We ran Meep, on r2SCAN+U with the gap of HSE06 on Magnéli phase V₄O₇ and found that its wire-grid extinction ratio (ER) at λ = 365 nm is 6.6 dB and its transmission of the wire grid at 365 nm is 72 %.